First-principles data

1. C2 Nb1 Zr1 (space group R-3m, No. 166), beryllium dissolved at low concentration: r²SCAN heat of solution of beryllium on the carbon sublattice 2.25 eV, enthalpy of solution of Be substituting for C at the solubility limit 2.63 eV, ΔV per Be-for-C substitution 4.7 Å³